{"compound": "TaVN2", "space_group": "Pmm2", "system": "-3% uniaxial strain along [100]", "method": "revPBE", "calculated Eg [eV]": 0.0}
{"compound": "hexagonal NbMoN2Br2", "space_group": "P-6m2, No. 187", "system": "constrained to the NbMoN2I2 lattice", "method": "PBE+D3(BJ)", "calculated Eg [eV]": 0.0}
{"compound": "trigonal AgAu6Mg5", "space_group": "P3m1, No. 156", "system": "constrained to the AgAu6In5 lattice", "method": "GGA-PBEsol", "calculated Eg [eV]": 0.0}
{"compound": "HfTiNb2C2N2", "space_group": "P3m1", "system": "+2% uniaxial strain along [11-20]", "method": "LDA", "calculated Eg [eV]": 0.0}
{"compound": "monoclinic Hf4ZrW3C8", "space_group": "Cm, No. 8", "system": "(001) in-plane biaxial strain of -2.4%", "method": "GGA-PBE", "calculated Eg [eV]": 0.0}
{"compound": "monoclinic GeSiN2O", "space_group": "Cm, No. 8", "system": "+2% uniaxial strain parallel to [010]", "method": "LDA", "calculated Eg [eV]": 3.2}
{"compound": "cubic Ag2LiScCl6", "space_group": "Fm-3m, No. 225", "method": "TASK", "calculated Eg [eV]": 3.8}
{"compound": "α-GeTe", "space_group": "R3m", "method": "LDA", "calculated Eg [eV]": 0.4, "experiment": "optical gap = 0.5 eV"}
{"compound": "Sr2CaGa3Ge3H3", "space_group": "R3", "method": "r²SCAN", "calculated Eg [eV]": 0.8}
{"compound": "monoclinic ScAl3O6", "space_group": "Cm, No. 8", "system": "+3.6% biaxial strain in (100), no Poisson relaxation", "method": "mBJ", "calculated Eg [eV]": 5.2}
{"compound": "orthorhombic ordered Si0.5Ge0.5", "space_group": "Pmma, No. 51", "system": "(100) in-plane biaxial strain of +1.2%", "method": "r²SCAN", "calculated Eg [eV]": 0.5, "experiment": "Si0.5Ge0.5 (alloy, amorphous): optical gap = 1.45 eV (film, hydrogenated a-Si,Ge:H, about 50 at.% Ge, glow discharge, Tauc plot)"}
{"compound": "BN", "space_group": "P63/mmc", "method": "revTPSS", "calculated Eg [eV]": 3.7, "experiment": "band gap = 6.4 eV (hexagonal, approximate)"}
{"compound": "hexagonal ordered Mg0.5Zn0.5Se", "space_group": "P63mc, No. 186", "system": "P3m1 ordered phase, 50% dissimilar pairs", "method": "GGA-PBEsol", "calculated Eg [eV]": 1.7}
{"compound": "scheelite-type SmAsO4", "system": "-3.6% uniaxial strain parallel to [100]", "method": "GGA-PBEsol", "calculated Eg [eV]": 0.0}
{"compound": "B4 MgSe", "method": "GW (G₀W₀@PBE)", "calculated Eg [eV]": 4.1, "experiment": "MgSe (zinc blende, F-43m): band gap = 4.05 eV (300 K)"}
{"compound": "tetragonal MnFe6Co", "space_group": "I4/mmm, No. 139", "method": "r2SCAN+rVV10", "calculated Eg [eV]": 0.0}